First-principles data

formula	space group	functional	result
tetragonal HLiPd	P4/mmm	linear response in PBEsol	EPC constant λ 0.26
cubic MoRuZr2	Fm-3m	DFT (PBE)	enthalpy of formation -0.27 eV atom⁻¹
AgBiO3	R-3	r2SCAN+rVV10	enthalpy of formation -0.71 eV atom⁻¹
tetragonal Cu4Pt4Zn	I4/mmm	r2SCAN meta-GGA	magnetic moment per atom 0.00 μ_B/atom